Computed values

Crystal  Case  Theory  Remark  Result
amorphous SiO2 on amorphous InGaZnO4  interstitial O (charge 0; 1.6 Å into the amorphous SiO2 from the interface; nearest its centre are O at 0.0 Å, O at 1.4 Å and Si at 1.7 Å) in a stack  PBEsol on HSE06 geometries  atoms' shifts narrowly missed their lab check; one small model of the interface  initial-state O 1s binding-energy shift caused by the defect (one atom 2.7 Å from the defect's centre, the higher in value of 2 sorts there) 0.13 eV; initial-state O 1s binding-energy shift caused by the defect (one atom 2.8 Å from the defect's centre) 0.18 eV; initial-state Si 2p binding-energy shift caused by the defect (one atom 3.1 Å from the defect's centre) 0.00 eV; initial-state O 1s binding-energy shift caused by the defect (one atom 3.2 Å from the defect's centre) 0.06 eV; initial-state O 1s binding-energy shift caused by the defect (one atom 3.3 Å from the defect's centre) 0.00 eV; initial-state Si 2p binding-energy shift caused by the defect (one atom 3.5 Å from the defect's centre) -0.04 eV
SiO2/4H-SiC (polar faces, model 4)  regular C-C bond with added O (charge +2; 0.9 Å into the 4H-SiC from the interface at the Si face (0001) of 4H-SiC; nearest its centre are C at 1.1 Å, C at 1.1 Å and H at 1.7 Å) in a stack  PBEsol on HSE06 geometries  atoms' shifts narrowly missed their lab check; one small model of the interface; atoms move off their sites; the passivant doesn't stay bonded at the defect; a bond of the stack has broken; the named bond stays whole, and another breaks  initial-state O 1s binding-energy shift caused by the defect (one atom 3.0 Å from the defect's centre) 1.21 eV; initial-state Si 2p binding-energy shift caused by the defect (one atom 3.2 Å from the defect's centre, the 3rd highest in value of 3 sorts there) 0.73 eV; initial-state Si 2p binding-energy shift caused by the defect (one atom 3.2 Å from the defect's centre, the 2nd highest in value of 3 sorts there) 1.26 eV; initial-state Si 2p binding-energy shift caused by the defect (one atom 3.2 Å from the defect's centre, the highest in value of 3 sorts there) 1.32 eV; initial-state O 1s binding-energy shift caused by the defect (one atom 3.2 Å from the defect's centre) 1.18 eV; initial-state Si 2p binding-energy shift caused by the defect (one atom 3.5 Å from the defect's centre) 0.68 eV